InGaS$_3$ (P6$_3$/mmc, hexagonal); GGA-PBE; bulk modulus: 71 GPa
In$_3$GaP$_4$ (Cm, monoclinic), -1% uniaxial strain along [001]; r²SCAN; lattice constant a: 15.17 Å; lattice constant b: 4.098 Å; lattice constant c: 7.009 Å; density: 4.619 g/cm³; mean distance to the nearest neighbour: 2.456 Å; shortest distance from In to its first shell of neighbours: 2.504 Å